| crystal | space group | system | method | result |
|---|---|---|---|---|
| Mo2 S8 Sn1 Ti1 | C2/m | [100] axis strained by +2.25%, remaining dimensions unchanged | PBEsol | DOS near E_F (about ±0.4 eV) 0.483 states/eV per atom; energy relative to the unstrained structure 2.610 meV/atom; axial stress under uniaxial loading (tensile positive) 1.873 GPa |
| Se10 Ta3 V1 | P-4 | - | PET-MAD-S 1.6 (machine-learned potential) | bulk elastic modulus 28 GPa |